Computed values

* clean (1-102) face of Al2O3 in the alpha phase, C atom (bonded to 3 H and C) of intact adsorbed EtOH, adsorbate coverage of 0.82 per nm²: r2SCAN on r2SCAN+rVV10 geometries Bader charge of C (ground state) -0.03 e, Bader charge of C (with the core hole, counting its charge) -1.14 e, adsorbate's gain of Bader electrons with the core hole (which overstates the charge transfer) 0.12
* β-Si3N4(0001) with 6.0 OH and 6.0 NH per nm², C atom (in C12H33N4Zr; bonded to 3 H and N; C-N 1.45 Å) of reacted Zr(NEtMe)4 (turned into C12H33N4Zr (with H from the slab, on O)), coverage 0.67 per nm²: r2SCAN on r2SCAN+rVV10 geometries (remark: the surface is metastable, as it has a lower form; other products may be lower) Bader charge of C (ground state) 0.36 e, Bader charge of C (with the core hole, counting its charge) -0.75 e, adsorbate's gain of Bader electrons with the core hole (which overstates the charge transfer) 0.08
* hydroxyl-covered monoclinic HfO2(-111) with OH densities of 2.3 nm⁻² (terminal) and 2.3 nm⁻² (bridging), C atom (bonded to 3 H and Zn) of intact adsorbed ZnMe2, adsorbate coverage of 0.76 per nm²: r2SCAN on r2SCAN+rVV10 geometries Bader charge of C (ground state) -0.43 e, Bader charge of C (with the core hole, counting its charge) -1.22 e, adsorbate's gain of Bader electrons with the core hole (which overstates the charge transfer) 0.16
* SiO2(101) (α-cristobalite, single SiOH: 4.9 nm⁻²), C atom (in C4H10AlO3; bonded to 2 H, C and Al) of the adsorbed product of the step O-AlEt2* + O3 → O-AlEt(OOOEt)* (earlier: AlEt3 monomer binds at O-H and loses Et as C2H6), adsorbate coverage of 0.61 per nm²: r2SCAN on r2SCAN+rVV10 geometries (remark: the product may have lower forms) Bader charge of C (ground state) -0.68 e, Bader charge of C (with the core hole, counting its charge) -1.32 e, adsorbate's gain of Bader electrons with the core hole (which overstates the charge transfer) 0.09
* hydroxylated β-Ga2O3(010) surface with 5.8 terminal and 5.8 bridging OH groups per nm², C atom (in C2H5Ga; bonded to 3 H and C) of the adsorbed product of the step O-H* + O-GaEt2* → (O)2GaEt* + C2H6 (earlier: GaEt3 binds at O-H and loses Et as C2H6), adsorbate coverage of 0.73 per nm²: r2SCAN on r2SCAN+rVV10 geometries (remark: the product may have lower forms) Bader charge of C (ground state) 0.05 e, Bader charge of C (with the core hole, counting its charge) -1.10 e, adsorbate's gain of Bader electrons with the core hole (which overstates the charge transfer) 0.12